Computed values

bilayer of MoSiGeN4 (N-Si-N-Mo-N-Ge-N from the bottom) sliding from AbBcBbA BcCaCcB to AbBcBbA CaAbAaC stacking, stacking order: bottom → top, anions: uppercase; rev-vdW-DF2 (remark: not checked against measurements); lattice constant set equal to that of the freestanding monolayer: 2.955 angstrom; change in the potential step ΔV = V(vacuum above) − V(vacuum below): -243.2 mV; switchable 2D polarization (half the absolute change in out-of-plane dipole moment per unit area): 1.077 pC/m; peak interlayer shear stress (out of AbBcBbA CaAbAaC stacking): 574 MPa
amorphous oxide of Ga and Zn in the atomic ratio 1:2, Ga atom (neighbours O at 1.87, 1.89, 1.95 and 2.12 Å; H at 1.73 Å; nearest metal Zn at 2.69 Å; 1.73 Å from the defect) at an O vacancy holding one H (charge +1; as H on metal; the missing O was bonded to 2 Ga and 1 Zn; nearest metals Zn at 1.9 Å, Ga at 2.0 Å, Ga at 2.4 Å, Zn at 3.2 Å and Ga at 3.3 Å); LAK on r2SCAN geometries (remark: such values missed their lab check; a learned potential made the glass); ⁷¹Ga QCC (C_Q): -24.9 MHz; EFG asymmetry parameter η: 0.47
hexagonal tantalum diboride (P6/mmm, #191), Zn diffusing by the vacancy mechanism, replacing tantalum, with a tantalum-site vacancy as its partner; RPBE on r2SCAN geometries (remark: not checked against measurements; an upper bound; activation energies built on it missed their lab check); migration barrier within the (001) plane: 5.13 eV; upper bound on the 3D migration barrier: 7.36 eV; E_saddle,max (solute hops) − E_min (solute–vacancy pair): 0.07 eV
Be-doped InAlP2 (P-4m2, 1.4×10²¹ cm⁻³, 12.5% of Al sites substituted), ordered alloy phase, periodic dopants in the neutral charge state, undoped r2SCAN lattice vectors, spin-orbit effects omitted; TASK on r2SCAN geometries (remark: not checked against measurements); Fermi level penetration into the valence band (rigid bands of the pure host, same hole density): 0.307 eV; g(E_F) of the undoped host in the rigid-band model at equal hole concentration: 9e+21 per eV per cm³
F-43m InSb containing 4.5×10²⁰ cm⁻³ of S_Sb defects (3.12% of Sb sites), neutral dopants in a periodic supercell, lattice constants fixed at the undoped r2SCAN+rVV10 values, without SOC; TASK on r2SCAN geometries (remark: the same calculation in HSE06 missed its lab check; the sampled k-points may miss some valleys); m*_e,opt: 0.218 m_e; Drude plasma frequency: 1.69 eV
product complex of the gas-phase protolysis Al(CH3CH(CH3)O)(CH3)2 + CH3OH → Al(CH3O)(CH3)2 + CH3CH(CH3)OH, spin-zero state; ωB97M-V//ωB97X-D3(BJ) (remark: not checked against measurements); enthalpy at 298 K with respect to the infinitely separated reactants: -88.1 kJ/mol
interstitial O atom near the interface of Al2O3 with Al0.25Ga0.75N(0001), 0.9 Å into the amorphous Al2O3 from interface 1, the Ga face, (0001), of Al0.25Ga0.75N against Al2O3, bonded to 3 Al at charge +1, bonded to 3 Al at charge -2; hybrid DFT (HSE06) (remark: one site in one model; the defect moves or rebonds away from this site; its depth differs with its charge); total spin magnetization in charge state +1: 1 μ_B; shortest bond distance from the O atom, to a neighbouring Al, charge state +1: 1.765 angstrom; net atomic charge on the O atom from IAO population analysis, charge state +1: -0.87 e; largest atomic Hirshfeld spin population, on N, charge state +1: 0.37 μ_B
a-In–Ga–Zn–O with cation ratio In:Ga:Zn = 4:2:3, O atom (neighbours Ga at 2.04 Å (which has 5 O), Zn at 2.06 Å (4 O), In at 2.11 Å (4 O), In at 2.26 Å (6 O); 2.77 Å from the defect) at an O vacancy (charge +2; the missing O was bonded to 1 In, 1 Ga and 1 Zn; nearest metals In at 2.3 Å, Zn at 2.7 Å, Zn at 2.7 Å, Ga at 3.2 Å and Ga at 3.4 Å); r2SCAN with half a core hole (remark: such values missed their lab check; a learned potential made the glass; includes a lasting rearrangement of the glass); chemical shift of the O K absorption edge onset vs. the same atom with the defect absent: -1.12 eV; change in oxygen K-edge X-ray absorption centroid energy from that of the same atom without the defect: -0.32 eV
CuAu-I ordered InGaAs2 (P-4m2, #115), Zn–H complex (Zn_Ga–H_i), In and Ga in alternate (001) planes (the real alloy is mostly random), charge 0, atom: As with 1 H at 1.52 Å, 1 Ga at 2.46 Å and 2 In at 2.64 Å, 1.5 Å from the defect; HSE06 ΔSCF on r2SCAN geometries (remark: such values missed their lab check; one k-point can split like atoms by about 0.3 eV); As 3d core-level binding energy shift from the defect-free crystal: 0.52 eV
monoclinic ZrO2 (P21/c), Ca on Zr's site next to Si on Zr's site, charge -1, spin 1/2, about C1 symmetry, nucleus: Zr with 7 O at 2.03 to 2.24 Å, 2.22 Å from the atom with the most spin; PBEsol on HSE06 geometries (remark: this charge is never the stable one); e²qQ/h (⁹¹Zr): 27.9 MHz; integrated spin magnetization in the atom's Voronoi volume: -0.006 electrons
bare θ-TaN(0001), ending in Ta, C atom (in C4H12NSi; bonded to 3 H and Si) of reacted SiMe2(NMe2)2 (split into C4H12NSi (on Ta) and C2H6N (on Ta)), coverage 1.12 per nm²; r2SCAN ΔSCF on r2SCAN+rVV10 geometries (remark: its lab check passed, but had no case like this; the surface is metastable, as it has a lower form; other products may be lower; the hole is probably overscreened in this small cell); C 1s core-level binding energy (CLBE, Fermi-level reference, aligned to one measured peak): 284.43 eV
cubic InAl3As4 (P-43m, #215), substitutional Sc impurity at the In site, ordered alloy; DD-RSH-CAM; sole stable charge state: 0.00 e
hydroxyl-covered monoclinic HfO2(-111) with OH densities of 2.3 nm⁻² (terminal) and 2.3 nm⁻² (bridging), adsorbed product of the step O-SiH2(NHtBu)* + H2O → O-SiH2(OH)* + tBuNH2 (earlier: SiH2(NHtBu)2 binds at O-H and loses NHtBu as tBuNH2), surface concentration Γ = 0.76 nm⁻²; r2SCAN on r2SCAN+rVV10 geometries (remark: the product may have lower forms); vacuum level (VL) shift due to the adsorbate, referenced to the adsorbate-free surface: -0.17 eV
V_O + F near the interface of m-HfO2(001) on amorphous SiO2, 0.8 Å from interface 2 in m-HfO2; DFT (r2SCAN) (remark: one site in one model; includes a wider rearrangement of the stack; not checked against measurements); binding energy (positive if bound) relative to interstitial F 3.4 Å into the monoclinic HfO2 (Fermi level at the CBM of monoclinic HfO2): 1.54 eV
Si(100)-(2×1) with the dangling bond of every dimer atom saturated by one H, N atom (in C5H12CuNO; bonded to 3 C and Cu) of the adsorbed product of the step Si-H* + Cu(dmap)2 → Si-Cu(dmap)* + Hdmap (dmap = 1-dimethylamino-2-propoxo), surface concentration Γ = 0.85 nm⁻²; HSE06 ΔSCF on r2SCAN+rVV10 geometries (remark: not checked against measurements; the product may have lower forms); N 1s binding energy shift relative to N bonded to 3 H in gas-phase NH3: -0.85 eV
Nb diffusion along the Σ7 (321)[-111] symmetric tilt grain boundary in bcc Mo; RPBE (remark: the same calculation in r2SCAN missed its lab check); energy barrier for migration along [-111] of the pair formed by Nb on a Mo site and a Mo vacancy: 1.73 eV; energy barrier for migration along [1-45] of the pair formed by Nb on a Mo site and a Mo vacancy: 2.05 eV; Nb interstitial/interstitialcy migration energy, [-111] direction: 1.38 eV
Ru(0001) slab with an ordered (2×2) overlayer of O adatoms in threefold hcp positions (¼ monolayer), O atom (bonded to C and Hf, and to Ru of the surface; one of 2 alike) of intact adsorbed Hf(OtBu)4, surface concentration Γ = 0.57 nm⁻²; r2SCAN ΔSCF on r2SCAN+rVV10 geometries (remark: not checked against measurements; a bond of the surface opens); core-level O 1s binding-energy shift (relative to O bonded to C and Hf in gaseous Hf(OtBu)4, after adding the adsorbate-free surface's work function): -0.72 eV; initial-state part of the O 1s shift (relative to O bonded to C and Hf in gaseous Hf(OtBu)4, after adding the adsorbate-free surface's work function): 1.58 eV; final-state (screening) part of the O 1s shift (relative to O bonded to C and Hf in gaseous Hf(OtBu)4, after adding the adsorbate-free surface's work function): -2.30 eV
β-ZrF4(100) with one additional formula unit of ZrF4, reaction Zr(en)* + 4 F* → ZrF4(en)(g) (en = ethylenediamine) at the added Zr atom (originally bonded to 6 F), 1.54 nm² slab cell; HSE06-D3(BJ)//r2SCAN+rVV10 (remark: not checked against measurements); desorption energy (E_des) of the etch product: 2.96 eV
amorphous In-Ga-Zn oxide (In:Ga:Zn = 10:1:1), In atom (with a share of the trapped electrons; neighbours O at 2.07, 2.14, 2.15 and 2.15 Å; nearest metal In at 2.95 Å; 4.33 Å from the defect) at interstitial H (charge -1; as a hydroxyl; nearest metals In at 2.4 Å, In at 2.5 Å, In at 2.7 Å, In at 2.9 Å and Ga at 3.2 Å); DFT (r2SCAN) (remark: not checked against measurements; a learned potential made the glass; it may ionize in a larger cell; metals trap two of the electrons, and in HSE06 such forms are almost never as stable as charge +1; includes a lasting rearrangement of the glass; without the cell's charged background, about 0.2 eV higher per unit of positive charge; with the core hole its sign may differ); initial-state In 1s binding energy relative to the average for indium in the defect-free film: 0.45 eV; In 1s BE shift (initial state only, same atom, defective minus pristine): 0.48 eV
B2H6 adsorbed on hydroxylated wurtzite ZnO(0001) with 5.6 bridging OH per nm², coverage 0.92 per nm², reacted: 1 of its B on 1 O, 1 of its H on 1 Zn, rearranged, and in the adsorbate 1 B-H bond opened, and in the surface 4 Zn-O bonds opened; r2SCAN+rVV10 (remark: not checked against measurements; the slab has an unscreened polarization field; other products may be lower); reaction energy for chemisorption from the gas, with reaction at the surface (negative = exothermic): -1.63 eV
amorphous phase of Al2SiO5, reaction Si-O + H2 → Si-H + H-O of one molecule with one Si-O bond, for a representative 1.64 Å bond between the Si under attack (bound to 4 O) and the leaving-group O (bound to 1 Si and 2 Al, at 128° and 132° to the bond); transition-state theory on r2SCAN+rVV10 (remark: not checked against measurements; a learned potential made the glass; other bonds change too; the search is unsure in glasses with a metal; no tunnelling or back reaction); log10(k/s⁻¹) at 400 °C, with the molecule already next to the bond: -8.1; decadic logarithm of the rate in s⁻¹, normalised per bond, with the dissolved molecules in equilibrium with 1 bar of gas at 400 °C: -15.0; log10(k/s⁻¹) at 900 °C, with the molecule already next to the bond: 0.3; decadic logarithm of the rate in s⁻¹, normalised per bond, with the dissolved molecules in equilibrium with 1 bar of gas at 900 °C: -5.9
β-ZrF4 (100) facet, reaction Zr(tfac)2* + 2 F* → Zr vacancy + ZrF2(tfac)2(g) (tfac = trifluoroacetylacetonate) at a top Zr atom (originally bonded to 6 F), 1.54 nm² slab cell; r2SCAN+rVV10 (remark: not checked against measurements; a state may be metastable; crowded by its periodic images); desorption energy (E_des) of the etch product: 4.00 eV
H adatom on the Ir(111) surface with an initial CH3C areal density of 5.0 nm⁻², slab cell with a surface area of 1.61 nm²; RPBE//rev-vdW-DF2 (remark: the same calculation in rev-vdW-DF2 missed its lab check on clean surfaces; the clean surface's cell may differ in width); ΔE_ads relative to the clean surface (positive = weaker adsorption): 0.11 eV
bixbyite In2O3 (Ia-3), Ag on In's site, charge +1, spin 1/2, on the In site with 6 O at a mean 2.18 Å, about Ci symmetry; hybrid DFT (HSE06); total silver spin population: 0.29 electrons; total indium spin population: -0.01 electrons; total oxygen spin population: 0.72 electrons
one additional Ar atom incorporated in an amorphous W2N matrix, in one cell, at the most stable site, with nearby atoms W 2.63, N 2.65, N 2.70, N 2.70, N 2.77, N 2.80, N 2.85, W 3.04, W 3.09, W 3.26, W 3.30, W 3.32, W 3.33 Å away; DFT (r2SCAN) (remark: a most stable site has a host atom moved to another place, and a lower one may have been missed; a learned potential made the glass); argon vibrational wavenumber in the fixed host (lowest of three modes): 173 cm⁻¹; Ar vibrational frequency (host atoms fixed, middle of three modes): 242 cm⁻¹; argon vibrational wavenumber in the fixed host (highest of three modes): 272 cm⁻¹
cleavage of the Si–N bond of the silicon nitride cluster model SiF3-NHSiH3 by HF in aqueous solution, 1 explicit waters beyond the reactants, c(etchant) = 1 mol/L, associative; LC-ωPBE-D3(BJ)/SMD//B3LYP-D4 (remark: this method missed its lab check); relative free energy ΔG of the adduct INT3 at 25 °C with the separated reactants as reference: -42.3 kJ/mol; relative Gibbs energy of the post-reaction complex (25 °C, separated reactants as zero): -60.9 kJ/mol
2×1 dimer-reconstructed diamond(100) surface, one H per dimer atom, etch step (*C)2(*CH)CH + I(g) → (*C)2(*CH)C• + HI(g) (I• taking H), 1.01 nm² slab cell; HSE06-D3(BJ)//r2SCAN+rVV10 with a ωB97M-V cluster correction (remark: r2SCAN+rVV10 missed its lab check on barriers; no saddle was found; semilocal DFT tends to lower or remove radicals' barriers; the gas has taken charge in one state, which semilocal DFT tends to put too low); intrinsic activation energy (relative to the adsorbed reactant): 1.85 eV
amorphous In-Ga-Zn oxide (In:Ga:Zn = 1:3:2), Ga atom (bonded to 4 O at 1.80 to 1.89 Å), defect-free, quenched sample 8; DFT (r2SCAN) (remark: such values missed their lab check; a learned potential made the glass); ⁷¹Ga QCC (C_Q): -16.2 MHz; EFG asymmetry parameter η: 0.25
orthorhombic nickel monosilicide (Pnma, #62), Cd impurity, chemical potentials bounded by the elemental phases or spontaneous vacancy formation, competing compounds not considered; optB86b-vdW on r2SCAN geometries (remark: the same calculation in r2SCAN missed its lab check; this route is in doubt); equilibrium activation energy for diffusion by the Si vacancy mechanism, relative to its most stable site (Ni-rich limit): 2.24 eV; activation energy for Si-vacancy-mediated diffusion at equilibrium under Si-rich conditions, referenced to the most stable site: 3.22 eV
gas-phase dissociative ionization e⁻ + GeCl3(hfac) → GeCl2(hfac)⁺ + Cl + 2 e⁻, hfac: hexafluoroacetylacetonato; ωB97M-V//ωB97X-D3(BJ) (remark: not checked against measurements); reaction threshold energy from thermochemistry at 0 K: 10.39 eV
HfZrO4 (P21), Sr on Hf's site, an ordered alloy; DD-RSH-CAM; d_min(Sr–O), q = 0: 2.33 angstrom; Sr displacement from the ideal lattice site, charge state 0: 0.24 angstrom; d_min(Sr–O), q = -2: 2.25 angstrom; Sr displacement from the ideal lattice site, charge state -2: 0.11 angstrom
ZnInGaO4 (R3m), Ag on Ga's site, ordered model, neutral, 1e20 defects/cm³; r2SCAN + T-matrix and Boltzmann transport (remark: this method missed its lab check; the real, disordered material conducts heat much less well); ⟨τ_ph-def⁻¹⟩ at 0.5 THz: 0.025 ns⁻¹; ⟨τ_ph-def⁻¹⟩ at 1 THz: 0.43 ns⁻¹; ⟨τ_ph-def⁻¹⟩ at 1.5 THz: 3.4 ns⁻¹; ⟨τ_ph-def⁻¹⟩ at 2 THz: 46 ns⁻¹; ⟨τ_ph-def⁻¹⟩ at 3 THz: 61 ns⁻¹; ⟨τ_ph-def⁻¹⟩ at 4 THz: 62 ns⁻¹